[r2SCAN + T-matrix and Boltzmann transport] 3C-SiC [F-43m], point defect Ru(C), charge state 0, 1×10²⁰ defects per cm³ (remark: this method missed its lab check): ⟨τ_ph-def⁻¹⟩ at 2 THz = 1.8 ns⁻¹, ⟨τ_ph-def⁻¹⟩ at 3 THz = 160 ns⁻¹, ⟨τ_ph-def⁻¹⟩ at 4 THz = 96 ns⁻¹, ⟨τ_ph-def⁻¹⟩ at 6 THz = 40 ns⁻¹, ⟨τ_ph-def⁻¹⟩ at 8 THz = 130 ns⁻¹, ⟨τ_ph-def⁻¹⟩ at 12 THz = 120 ns⁻¹